Within HSE06@PBE, the (11-20) facet of Li2NbBiO6 in R-3 (7.8 Å thick film) is found to have a calculated smallest direct gap of 2.583 eV.

The (110) facet of chalcopyrite-type zinc tin antimonide (4.4 Å thick film) was studied in LDA, where its mean distance to the nearest neighbour equals 2.626 Å, its distance between the film's outermost nuclei equals 2.953 Å and its shortest distance between two atoms equals 2.560 Å.

Within SCAN, ordered In0.5Ga0.5Se0.75Te0.25 in Fmm2 is found to have a calculated band gap of 0.00 eV.

Within r2SCAN+SOC, W_Mo in NbMoN2 in P-6m2 (on 1 of 9 sublattice sites) is found to have a density of states within about 0.4 eV of the Fermi level of 0.407 states/eV per atom.

Within PBEsol, ordered In0.25Al0.75As0.25P0.25Sb0.5 in Cm is found to have a volume of 26.4 Å³ per atom.

Within r2SCAN, HfSi3O8 in Immm is found to have a density of 6.014 g/cm³, a mean distance to the nearest neighbour of 1.804 Å, a lattice constant a of 5.682 Å, a lattice constant b of 6.021 Å, a lattice constant c of 6.308 Å and a mean distance from Si to its 6 nearest neighbours of 1.820 Å.

InAlN2 in Pna21 was studied in PBE, where its lattice constant a equals 5.760 Å, its lattice constant b equals 6.694 Å, its lattice constant c equals 5.409 Å, its density equals 5.409 g/cm³, its mean distance to the nearest neighbour equals 1.970 Å and its shortest distance between two atoms equals 1.899 Å.

Within PBE, the (100) facet of TiMo in Cmmm (6.3 Å thick film) is found to have a density of states within about 0.2 eV of the Fermi level of 1.517 states/eV per atom.

A neutral H interstitial in rock-salt YSe in Fm-3m (32-atom cell, Y-rich) was studied in r2SCAN (remark: doubtful), where its formation energy equals -0.11 eV.

The (001) facet of B1 titanium monocarbide (12.9 Å thick film) was studied in r2SCAN+rVV10, where its density of states within about 0.2 eV of the Fermi level equals 0.120 states/eV per atom.

Within LDA, a sheet of PtSSe (remark: doubtful) is found to have an ionization energy of 6.52 eV.

TaWS3Se in P3m1 was studied in PBE+D3(BJ), where its lattice constant a equals 3.260 Å and its lattice constant c equals 12.17 Å.

V_Se⁰ (site 1 of 2) in ordered MoS0.5SeTe0.5 in P3m1 (24-atom cell, μ_i = μ_i(pure element)) was studied in PBEsol (remark: doubtful: it includes the strain energy of another functional's geometry), where its formation energy equals 3.13 eV.

Within PBE, ZnCd5S6 in P31m (remark: doubtful) is found to have a mean electronic relative permittivity of 6.093 and a long-wavelength refractive index (mean over directions) of 2.468.

Within PBEsol, the (110) facet of LiTiO2 in P4/mmm (4.2 Å thick film) is found to have a work function of 2.16 eV.

W2MoSi6 in C222 was studied in SevenNet-0 (machine-learned potential), where its formation energy equals -0.43 eV per atom.